Relaxed structures from a DFT study of these cases:
- P on Ge's site with added H near the interface of pseudomorphic Si0.5Ge0.5 on Si(001)
- P on Ge's site near the interface of pseudomorphic Si0.5Ge0.5 on Si(001)

They can include metastable forms and reference structures, such as a clean host or a free molecule. Learned potentials proposed many of the starting structures, and made any amorphous part.

A periodic cell (Ge59HPSi180), relaxed in r2SCAN:
241
Lattice="12.174 0 0 0 12.174 0 0 0 33.1968" pbc="T T T"
Ge 7.901 0.594 0.701
Si 11.582 1.818 0.685
Si 3.035 3.02 0.74
Si 6.665 4.261 0.679
Ge 10.337 5.47 0.677
Ge 1.825 6.669 0.724
Si 5.457 7.962 0.697
Ge 9.108 9.162 0.712
Ge 0.617 10.312 0.707
Si 4.259 11.57 0.733
Ge 0.014 0.02 2.119
Si 3.639 1.203 2.119
Ge 7.239 2.449 2.117
Ge 10.984 3.626 2.108
Si 2.401 4.814 2.118
Ge 6.059 6.102 2.056
Ge 9.773 7.315 2.136
Si 1.212 8.496 2.126
Si 4.882 9.76 2.101
Si 8.468 10.96 2.134
Si 1.85 0.61 3.524
Si 5.43 1.788 3.52
Ge 9.114 3.04 3.527
Si 0.613 4.255 3.526
Ge 4.214 5.472 3.504
Ge 7.882 6.72 3.523
Si 11.622 7.878 3.522
Ge 3.04 9.15 3.504
Si 6.668 10.361 3.516
Ge 10.307 11.556 3.511
Ge 1.208 2.425 4.947
Ge 4.845 3.614 4.943
Si 0.006 6.061 4.891
Si 3.619 7.307 4.891
Si 7.264 8.55 4.887
Ge 10.981 9.701 4.905
Si 2.454 10.996 4.91
Si 6.06 12.17 4.905
Ge 9.709 1.208 4.993
Ge 8.479 4.87 4.966
Si 7.83 0.614 6.325
Ge 10.376 5.472 6.347
Ge 1.825 6.658 6.311
Ge 5.439 7.911 6.271
Ge 9.104 9.073 6.3
Ge 0.634 10.406 6.338
Si 4.246 11.598 6.288
Si 11.559 1.809 6.375
Si 3.021 3.053 6.366
Si 6.666 4.216 6.35
Si 7.245 2.412 7.717
Si 10.963 3.617 7.723
Si 2.448 4.849 7.743
Ge 6.035 6.059 7.719
Si 9.703 7.278 7.749
Ge 1.18 8.507 7.748
Ge 4.832 9.774 7.702
Ge 8.515 10.96 7.69
Si 12.168 0.028 7.777
Ge 3.632 1.218 7.755
Si 5.467 1.866 9.149
Ge 9.108 3.007 9.083
Ge 0.611 4.234 9.142
Si 4.225 5.445 9.148
Si 7.867 6.718 9.065
Ge 6.682 10.367 9.147
Si 10.355 11.494 9.082
Si 1.789 0.627 9.176
Ge 11.505 7.874 9.201
Ge 3.014 9.151 9.179
Ge 9.713 1.11 10.487
Si 4.817 3.646 10.537
Ge 8.454 4.909 10.452
Si 10.906 9.744 10.547
Si 2.391 11.003 10.536
Ge 6.094 0.06 10.574
Si 1.249 2.444 10.585
Si 0.042 6.043 10.582
Ge 3.651 7.266 10.58
Ge 7.303 8.494 10.554
Ge 11.554 1.771 11.923
Ge 6.66 4.22 11.944
Ge 10.31 5.488 11.898
Ge 0.567 10.395 11.933
Ge 4.202 11.606 11.95
Si 7.932 0.606 11.996
Si 3.041 3.06 11.97
Si 1.822 6.645 11.981
Si 5.487 7.885 11.965
Si 9.127 9.153 11.954
P 10.056 3.346 12.751
Ge 1.217 8.51 13.335
Ge 4.886 9.731 13.333
Si 8.551 10.962 13.345
Si 12.138 0.005 13.411
Si 3.617 1.256 13.352
Si 7.308 2.408 13.368
Si 2.479 4.872 13.378
Ge 6.076 6.081 13.403
Ge 9.717 7.32 13.386
H 11.763 3.925 14.089
Ge 1.817 0.626 14.755
Ge 5.449 1.824 14.759
Si 9.069 3.05 14.755
Si 4.252 5.465 14.802
Si 7.917 6.67 14.788
Ge 11.567 7.949 14.813
Ge 3.068 9.085 14.79
Ge 6.731 10.381 14.766
Si 10.34 11.55 14.755
Si 0.777 4.323 14.879
Ge 9.767 1.235 16.147
Si 6.088 0.015 16.183
Ge 1.28 2.465 16.241
Si 4.886 3.668 16.173
Si 8.566 4.879 16.152
Ge 0.06 6.111 16.241
Si 3.674 7.264 16.198
Ge 7.329 8.502 16.188
Si 10.955 9.791 16.189
Ge 2.454 10.958 16.2
Si 7.907 0.622 17.541
Si 6.728 4.266 17.516
Si 11.585 1.843 17.581
Si 3.127 3.059 17.604
Si 10.355 5.472 17.563
Si 1.887 6.727 17.617
Si 5.475 7.9 17.567
Si 9.166 9.148 17.568
Si 0.596 10.362 17.572
Si 4.306 11.574 17.576
Si 0.011 0.014 18.933
Si 3.695 1.219 18.945
Si 7.319 2.448 18.905
Si 10.962 3.659 18.934
Si 2.469 4.876 18.95
Si 6.113 6.078 18.91
Si 9.764 7.31 18.918
Si 1.235 8.549 18.943
Si 4.885 9.737 18.925
Si 8.532 10.974 18.912
Si 1.847 0.619 20.285
Si 5.512 1.835 20.296
Si 9.136 3.048 20.285
Si 0.624 4.267 20.286
Si 4.295 5.482 20.296
Si 7.932 6.703 20.275
Si 11.583 7.914 20.289
Si 3.061 9.152 20.297
Si 6.713 10.351 20.28
Si 10.354 11.577 20.283
Si 6.109 0.002 21.647
Si 9.746 1.223 21.648
Si 1.23 2.44 21.646
Si 8.533 4.877 21.642
Si 0.016 6.09 21.65
Si 3.671 7.314 21.644
Si 7.32 8.525 21.641
Si 10.965 9.745 21.64
Si 4.891 3.656 21.657
Si 2.45 10.972 21.655
Si 7.927 0.609 23.012
Si 11.575 1.831 23.004
Si 3.056 3.05 23.006
Si 6.713 4.268 23.012
Si 10.359 5.481 23.004
Si 1.843 6.7 23.004
Si 5.493 7.921 23.005
Si 9.143 9.133 23.005
Si 0.617 10.355 23.002
Si 4.278 11.577 23.008
Si 0.005 0.004 24.366
Si 3.662 1.225 24.367
Si 7.316 2.437 24.369
Si 10.965 3.655 24.366
Si 2.445 4.874 24.366
Si 6.097 6.094 24.368
Si 9.748 7.306 24.366
Si 1.224 8.527 24.361
Si 4.88 9.745 24.364
Si 8.532 10.956 24.369
Si 1.832 0.615 25.722
Si 5.487 1.831 25.726
Si 9.14 3.044 25.729
Si 0.616 4.268 25.725
Si 4.269 5.481 25.726
Si 7.922 6.697 25.728
Si 11.573 7.917 25.725
Si 3.05 9.135 25.719
Si 6.703 10.349 25.727
Si 10.354 11.567 25.729
Si 6.089 0.001 27.083
Si 9.744 1.218 27.091
Si 1.222 2.441 27.084
Si 4.876 3.654 27.087
Si 8.526 4.868 27.088
Si 0.003 6.091 27.088
Si 3.652 7.307 27.08
Si 7.307 8.521 27.087
Si 10.959 9.741 27.089
Si 2.438 10.961 27.078
Si 7.911 0.609 28.445
Si 11.572 1.829 28.446
Si 3.048 3.048 28.444
Si 6.699 4.258 28.45
Si 10.35 5.478 28.448
Si 1.829 6.702 28.446
Si 5.477 7.908 28.44
Si 9.129 9.133 28.449
Si 0.615 10.354 28.441
Si 4.261 11.567 28.44
Si 0.01 0.003 29.805
Si 3.649 1.217 29.802
Si 7.298 2.428 29.812
Si 10.959 3.651 29.808
Si 2.439 4.874 29.805
Si 6.079 6.082 29.804
Si 9.729 7.302 29.806
Si 1.217 8.531 29.803
Si 4.866 9.734 29.793
Si 8.517 10.961 29.808
Si 1.834 0.605 31.176
Si 5.463 1.825 31.172
Si 9.129 3.036 31.164
Si 0.618 4.255 31.163
Si 4.258 5.478 31.177
Si 7.897 6.695 31.165
Si 11.558 7.918 31.153
Si 3.046 9.133 31.163
Si 6.681 10.348 31.158
Si 10.352 11.573 31.155
Si 9.761 1.219 32.526
Si 1.23 2.433 32.538
Si 4.839 3.643 32.543
Si 8.48 4.853 32.512
Si 0 6.089 32.493
Si 3.662 7.316 32.528
Si 7.273 8.521 32.519
Si 10.947 9.746 32.504
Si 2.466 10.956 32.534
Si 6.051 12.162 32.521

A periodic cell (Ge59HPSi180, charge +2), relaxed in r2SCAN:
241
Lattice="12.174 0 0 0 12.174 0 0 0 33.1968" pbc="T T T"
Ge 7.904 0.594 0.697
Si 11.586 1.818 0.68
Si 3.04 3.022 0.739
Si 6.669 4.265 0.678
Ge 10.34 5.471 0.671
Ge 1.828 6.671 0.721
Si 5.457 7.964 0.695
Ge 9.108 9.162 0.706
Ge 0.622 10.31 0.704
Si 4.261 11.571 0.733
Ge 0.02 0.022 2.116
Si 3.645 1.206 2.121
Ge 7.244 2.454 2.114
Ge 10.992 3.632 2.105
Si 2.407 4.819 2.117
Ge 6.066 6.109 2.059
Ge 9.778 7.319 2.133
Si 1.22 8.499 2.13
Si 4.884 9.762 2.104
Si 8.47 10.961 2.134
Si 1.857 0.605 3.52
Si 5.443 1.787 3.518
Ge 9.127 3.036 3.518
Si 0.625 4.253 3.524
Ge 4.227 5.471 3.503
Ge 7.897 6.723 3.524
Si 11.63 7.875 3.519
Ge 3.051 9.143 3.512
Si 6.674 10.357 3.516
Ge 10.315 11.55 3.503
Ge 1.22 2.424 4.947
Ge 4.859 3.615 4.945
Si 0.02 6.064 4.892
Si 3.643 7.302 4.906
Si 7.283 8.557 4.901
Ge 10.985 9.699 4.91
Si 2.457 10.994 4.915
Si 6.072 12.171 4.906
Ge 9.724 1.207 4.988
Ge 8.495 4.87 4.964
Si 7.854 0.603 6.318
Si 6.689 4.21 6.346
Ge 10.395 5.467 6.345
Ge 1.844 6.652 6.312
Ge 5.476 7.891 6.289
Ge 9.122 9.078 6.323
Ge 0.637 10.399 6.341
Si 4.257 11.593 6.28
Si 11.576 1.801 6.37
Si 3.038 3.044 6.362
Si 7.268 2.403 7.708
Si 10.993 3.616 7.723
Si 2.472 4.845 7.745
Ge 4.854 9.774 7.695
Ge 8.546 10.979 7.725
Si 0.006 0.028 7.789
Ge 3.646 1.21 7.758
Ge 6.087 6.042 7.754
Si 9.723 7.269 7.764
Ge 1.198 8.505 7.752
Si 5.496 1.846 9.131
Ge 9.131 3.006 9.065
Ge 0.636 4.229 9.143
Si 4.254 5.438 9.145
Si 7.93 6.677 9.126
Ge 6.702 10.349 9.146
Si 10.383 11.528 9.137
Si 1.805 0.612 9.179
Ge 11.526 7.872 9.202
Ge 3.042 9.149 9.166
Ge 9.713 1.168 10.539
Si 4.855 3.627 10.514
Ge 8.521 4.849 10.524
Si 2.404 10.984 10.544
Ge 6.1 0.044 10.572
Si 1.267 2.43 10.589
Si 0.066 6.039 10.586
Ge 3.672 7.272 10.567
Ge 7.322 8.483 10.57
Si 10.92 9.739 10.562
Si 3.096 3.02 11.94
Ge 6.67 4.211 11.947
Ge 0.591 10.348 11.941
Si 7.931 0.583 12
Ge 11.584 1.764 11.967
Ge 10.384 5.442 11.972
Si 1.864 6.626 11.963
Si 5.5 7.871 11.962
Si 9.141 9.144 11.961
Ge 4.22 11.579 11.953
Si 2.52 4.826 13.319
Ge 4.892 9.71 13.344
Si 3.666 1.243 13.355
Si 7.345 2.408 13.356
P 10.899 3.568 13.357
Ge 6.064 6.069 13.41
Ge 9.719 7.316 13.406
Ge 1.215 8.461 13.359
Si 8.568 10.951 13.362
Si 0.002 12.138 13.416
H 0.035 5.761 13.589
Si 0.499 4.559 14.489
Si 9.132 3.044 14.741
Ge 1.83 0.674 14.751
Ge 5.499 1.836 14.775
Si 4.234 5.447 14.806
Si 7.908 6.665 14.793
Ge 3.061 9.092 14.793
Ge 6.737 10.373 14.772
Si 10.357 11.556 14.763
Ge 11.55 7.962 14.853
Ge 1.15 2.612 16.084
Si 8.552 4.867 16.147
Si 6.089 0.005 16.191
Ge 9.749 1.223 16.163
Si 4.875 3.669 16.186
Si 3.655 7.258 16.198
Ge 7.317 8.496 16.199
Si 10.938 9.806 16.211
Ge 2.434 10.98 16.199
Ge 0.003 6.097 16.276
Si 3.034 3.078 17.519
Si 6.718 4.261 17.521
Si 7.895 0.614 17.555
Si 11.586 1.862 17.554
Si 10.316 5.461 17.595
Si 1.871 6.7 17.611
Si 5.457 7.898 17.567
Si 9.153 9.148 17.581
Si 0.588 10.372 17.577
Si 4.288 11.583 17.569
Si 12.172 0.03 18.925
Si 3.641 1.245 18.897
Si 7.303 2.446 18.911
Si 10.944 3.645 18.943
Si 2.46 4.865 18.945
Si 6.105 6.079 18.912
Si 9.739 7.313 18.934
Si 1.214 8.539 18.929
Si 4.866 9.74 18.921
Si 8.515 10.97 18.925
Si 1.831 0.629 20.276
Si 5.469 1.847 20.267
Si 9.119 3.044 20.293
Si 0.612 4.268 20.282
Si 4.285 5.479 20.29
Si 7.912 6.709 20.287
Si 11.571 7.914 20.288
Si 3.043 9.149 20.286
Si 6.692 10.355 20.283
Si 10.346 11.584 20.28
Si 6.075 0.014 21.63
Si 1.216 2.445 21.645
Si 8.519 4.879 21.645
Si 0.005 6.09 21.647
Si 3.658 7.314 21.636
Si 7.299 8.531 21.647
Si 10.953 9.749 21.636
Si 2.431 10.974 21.642
Si 9.73 1.223 21.652
Si 4.877 3.658 21.653
Si 7.902 0.615 23.002
Si 11.563 1.835 23.003
Si 3.043 3.055 23.004
Si 6.7 4.27 23.01
Si 10.349 5.485 23.002
Si 1.834 6.705 23
Si 5.477 7.926 23.006
Si 9.131 9.14 23.001
Si 0.605 10.361 22.998
Si 4.259 11.58 23
Si 12.167 0.009 24.363
Si 3.647 1.228 24.362
Si 7.303 2.441 24.365
Si 10.954 3.66 24.364
Si 2.434 4.88 24.363
Si 6.083 6.096 24.364
Si 9.737 7.312 24.361
Si 1.214 8.532 24.356
Si 4.864 9.751 24.36
Si 8.513 10.963 24.361
Si 1.822 0.621 25.72
Si 5.476 1.835 25.722
Si 9.131 3.049 25.725
Si 0.607 4.274 25.722
Si 4.26 5.487 25.724
Si 7.913 6.703 25.723
Si 11.564 7.924 25.721
Si 3.039 9.143 25.718
Si 6.691 10.354 25.723
Si 10.341 11.575 25.722
Si 6.08 0.007 27.08
Si 9.734 1.224 27.087
Si 1.213 2.447 27.081
Si 4.866 3.658 27.082
Si 8.516 4.873 27.083
Si 12.168 6.098 27.084
Si 3.642 7.314 27.077
Si 7.296 8.526 27.081
Si 10.948 9.748 27.082
Si 2.428 10.968 27.077
Si 7.905 0.615 28.442
Si 11.566 1.835 28.443
Si 3.042 3.053 28.442
Si 6.693 4.263 28.445
Si 10.343 5.485 28.444
Si 1.822 6.708 28.443
Si 5.47 7.914 28.437
Si 9.121 9.139 28.444
Si 0.606 10.361 28.437
Si 4.255 11.573 28.438
Si 0.005 0.011 29.803
Si 3.644 1.224 29.8
Si 7.292 2.434 29.809
Si 10.953 3.658 29.805
Si 2.433 4.881 29.801
Si 6.072 6.087 29.8
Si 9.722 7.309 29.801
Si 1.21 8.539 29.8
Si 4.86 9.741 29.79
Si 8.511 10.967 29.805
Si 11.555 7.923 31.149
Si 1.833 0.61 31.173
Si 5.462 1.831 31.171
Si 9.127 3.041 31.16
Si 0.617 4.259 31.16
Si 4.255 5.482 31.174
Si 7.893 6.7 31.161
Si 3.043 9.137 31.159
Si 6.678 10.353 31.156
Si 10.35 11.577 31.152
Si 9.759 1.225 32.524
Si 1.231 2.439 32.536
Si 4.838 3.65 32.542
Si 8.478 4.859 32.508
Si -0.001 6.096 32.49
Si 3.659 7.321 32.524
Si 7.268 8.526 32.516
Si 10.946 9.751 32.503
Si 2.466 10.961 32.533
Si 6.048 12.168 32.52

A periodic cell (Ge59HPSi180, charge +1, net moment 1 μB), relaxed in r2SCAN:
241
Lattice="12.174 0 0 0 12.174 0 0 0 33.1968" pbc="T T T"
Ge 7.905 0.601 0.7
Si 11.587 1.824 0.684
Si 3.041 3.027 0.742
Si 6.671 4.271 0.682
Ge 10.343 5.478 0.676
Ge 1.83 6.677 0.725
Si 5.461 7.97 0.698
Ge 9.112 9.169 0.71
Ge 0.624 10.316 0.708
Si 4.263 11.577 0.735
Ge 0.02 0.027 2.118
Si 3.645 1.212 2.122
Ge 7.245 2.46 2.116
Ge 10.992 3.636 2.107
Si 2.408 4.825 2.119
Ge 6.068 6.116 2.062
Ge 9.78 7.325 2.136
Si 1.222 8.504 2.131
Si 4.886 9.769 2.105
Si 8.472 10.968 2.135
Si 1.854 0.619 3.523
Si 5.439 1.801 3.521
Ge 9.123 3.05 3.524
Si 0.622 4.266 3.527
Ge 4.224 5.485 3.506
Ge 7.895 6.739 3.531
Si 11.63 7.89 3.525
Ge 3.05 9.157 3.516
Si 6.673 10.372 3.518
Ge 10.313 11.564 3.51
Si 6.067 0.01 4.907
Ge 1.216 2.436 4.947
Ge 4.853 3.629 4.946
Si 0.017 6.076 4.894
Si 3.64 7.316 4.907
Si 7.279 8.573 4.903
Ge 10.983 9.712 4.912
Si 2.453 11.009 4.915
Ge 9.718 1.22 4.991
Ge 8.49 4.883 4.966
Si 7.844 0.623 6.322
Si 6.679 4.231 6.35
Ge 10.387 5.489 6.348
Ge 1.838 6.673 6.316
Ge 5.469 7.915 6.293
Ge 9.116 9.102 6.328
Ge 0.632 10.423 6.347
Si 4.25 11.613 6.284
Si 11.568 1.824 6.374
Si 3.029 3.065 6.366
Si 7.253 2.422 7.707
Si 10.983 3.638 7.723
Si 2.46 4.865 7.746
Ge 4.843 9.795 7.697
Ge 8.537 11.001 7.727
Si 12.17 0.052 7.79
Ge 3.636 1.231 7.758
Ge 6.076 6.062 7.752
Si 9.715 7.291 7.761
Ge 1.191 8.527 7.751
Si 5.483 1.867 9.135
Ge 9.119 3.019 9.063
Ge 0.624 4.251 9.147
Si 4.244 5.455 9.147
Si 7.918 6.704 9.122
Ge 6.69 10.374 9.149
Si 10.371 11.56 9.142
Si 1.794 0.644 9.181
Ge 11.514 7.905 9.202
Ge 3.03 9.177 9.173
Ge 9.713 1.197 10.548
Si 4.831 3.642 10.518
Ge 8.49 4.862 10.504
Si 2.39 11.019 10.543
Ge 6.087 0.066 10.575
Si 1.251 2.463 10.597
Si 0.042 6.071 10.58
Ge 3.664 7.291 10.563
Ge 7.308 8.506 10.563
Si 10.908 9.771 10.559
Ge 6.652 4.226 11.945
Ge 10.333 5.508 11.944
Ge 0.569 10.411 11.941
Si 7.922 0.609 11.998
Ge 11.563 1.844 11.989
Si 3.063 3.084 11.956
Si 1.831 6.698 11.954
Si 5.489 7.895 11.965
Si 9.123 9.181 11.953
Ge 4.201 11.62 11.959
Si 2.478 4.922 13.321
Ge 1.202 8.526 13.346
Ge 4.88 9.738 13.34
Si 12.157 0.021 13.425
Si 3.638 1.286 13.364
Si 7.331 2.426 13.353
P 10.853 3.681 13.353
Ge 6.058 6.086 13.406
Ge 9.697 7.358 13.389
Si 8.556 10.977 13.356
H 1.02 2.701 13.582
Si 0.695 3.945 14.49
Si 9.11 3.083 14.738
Ge 1.848 0.606 14.781
Ge 5.491 1.833 14.773
Si 4.221 5.467 14.799
Si 7.904 6.668 14.787
Ge 11.569 7.894 14.821
Ge 3.069 9.065 14.791
Ge 6.734 10.377 14.767
Si 10.359 11.535 14.758
Ge 9.755 1.228 16.135
Ge 0.039 5.902 16.073
Si 6.089 0.004 16.19
Si 4.865 3.671 16.171
Si 8.535 4.875 16.159
Si 3.655 7.248 16.205
Ge 7.314 8.496 16.192
Si 10.954 9.759 16.186
Ge 2.456 10.929 16.208
Ge 1.234 2.433 16.267
Si 7.904 0.614 17.542
Si 6.702 4.259 17.519
Si 10.36 5.448 17.529
Si 1.818 6.641 17.528
Si 11.555 1.817 17.603
Si 3.098 3.058 17.596
Si 5.459 7.89 17.568
Si 9.162 9.13 17.566
Si 0.59 10.331 17.567
Si 4.3 11.561 17.576
Si 3.674 1.209 18.932
Si 7.303 2.44 18.904
Si 10.94 3.651 18.934
Si 2.454 4.873 18.94
Si 6.102 6.074 18.914
Si 9.761 7.284 18.901
Si 1.21 8.484 18.893
Si 4.878 9.726 18.926
Si 8.527 10.96 18.909
Si 12.169 12.156 18.934
Si 1.834 0.6 20.277
Si 5.494 1.822 20.286
Si 9.121 3.037 20.286
Si 0.614 4.249 20.277
Si 4.282 5.473 20.289
Si 7.93 6.688 20.267
Si 11.575 7.888 20.276
Si 3.037 9.114 20.262
Si 6.709 10.338 20.278
Si 10.345 11.554 20.289
Si 9.735 1.21 21.644
Si 1.219 2.425 21.639
Si 4.879 3.646 21.648
Si 8.523 4.867 21.642
Si 0.008 6.072 21.644
Si 3.662 7.303 21.638
Si 7.318 8.512 21.636
Si 10.958 9.721 21.636
Si 2.435 10.942 21.631
Si 6.098 12.165 21.64
Si 7.917 0.598 23.008
Si 11.567 1.819 22.999
Si 3.047 3.037 22.998
Si 6.702 4.258 23.007
Si 10.353 5.469 23.002
Si 1.836 6.688 22.998
Si 5.488 7.912 22.997
Si 9.138 9.117 23.003
Si 0.61 10.339 22.995
Si 4.264 11.556 22.991
Si 3.654 1.209 24.354
Si 7.309 2.429 24.364
Si 10.959 3.645 24.363
Si 2.439 4.864 24.36
Si 6.09 6.086 24.363
Si 9.744 7.294 24.365
Si 1.22 8.515 24.358
Si 4.875 9.736 24.358
Si 8.527 10.946 24.364
Si 0 12.166 24.359
Si 1.828 0.606 25.716
Si 5.48 1.82 25.717
Si 9.135 3.036 25.725
Si 0.612 4.26 25.721
Si 4.264 5.474 25.721
Si 7.917 6.689 25.725
Si 11.57 7.91 25.724
Si 3.047 9.128 25.716
Si 6.699 10.342 25.722
Si 10.351 11.559 25.724
Si 9.742 1.212 27.087
Si 1.221 2.435 27.079
Si 4.872 3.646 27.08
Si 8.523 4.862 27.086
Si 0.001 6.086 27.085
Si 3.65 7.301 27.077
Si 7.305 8.516 27.083
Si 10.958 9.736 27.086
Si 2.437 10.955 27.075
Si 6.088 12.17 27.079
Si 7.91 0.607 28.443
Si 11.572 1.826 28.443
Si 3.047 3.045 28.441
Si 6.697 4.253 28.446
Si 10.349 5.476 28.445
Si 1.828 6.699 28.445
Si 5.476 7.905 28.437
Si 9.128 9.131 28.445
Si 0.614 10.352 28.438
Si 4.261 11.565 28.438
Si 0.012 0.004 29.804
Si 3.651 1.217 29.8
Si 7.299 2.427 29.811
Si 10.96 3.65 29.806
Si 2.44 4.873 29.802
Si 6.079 6.08 29.801
Si 9.73 7.302 29.803
Si 1.218 8.531 29.801
Si 4.867 9.734 29.791
Si 8.518 10.96 29.806
Si 1.837 0.608 31.175
Si 5.465 1.829 31.172
Si 9.132 3.039 31.163
Si 0.62 4.257 31.162
Si 4.26 5.48 31.176
Si 7.898 6.697 31.163
Si 11.56 7.921 31.151
Si 3.049 9.135 31.162
Si 6.683 10.35 31.157
Si 10.355 11.575 31.154
Si 9.764 1.224 32.525
Si 1.235 2.438 32.538
Si 4.844 3.649 32.545
Si 8.484 4.858 32.511
Si 0.004 6.094 32.492
Si 3.666 7.32 32.527
Si 7.275 8.525 32.518
Si 10.952 9.75 32.504
Si 2.47 10.96 32.534
Si 6.053 12.167 32.521
